First-principles data

SrLa2SnO6 [R-3]
functional: evGW0@r2SCAN
calculated electronic band gap: 5.92 eV

BiVF6 [R-3]
functional: TASK
calculated electronic band gap: 0.67 eV

NaLuSe2 [R-3m], at the lattice parameters of NaGdSe2
functional: HSEsol
calculated electronic band gap: 2.90 eV

Zr5NiZn4 [P4/mmm], (001) plane strained biaxially by +1.6%
functional: GGA-PBEsol
calculated electronic band gap: 0.00 eV

MoWN2 [P-6m2], 20 GPa
functional: HSE
calculated electronic band gap: 0.00 eV

C18Cl12 [C2/c]
functional: HSE06+D3
calculated electronic band gap: 2.82 eV

Ba3S [Cmme]
functional: HSEsol+SOC
calculated electronic band gap: 0.00 eV

Fr2TeCl6 [Fm-3m], (110) plane strained biaxially by +1.6%
functional: CAM-B3LYP
calculated electronic band gap: 6.20 eV